Computed values

When a V_O defect in the vicinity of the polar-face 4H-SiC/nitrided SiO2 interface (in a-SiO2 at a distance of 0.9 Å from interface 1, where the 4H-SiC (0001) Si face meets nitrided SiO2, position coordinated to 2 Si) is calculated with HISS (remark: one site in one model; a metastable level in HSE06; the same calculation in HSE06 missed its lab check), the transition level above valence band of 4H-SiC (+2/+1) is 0.80 eV and the transition level above valence band of 4H-SiC (+1/0) is 0.34 eV.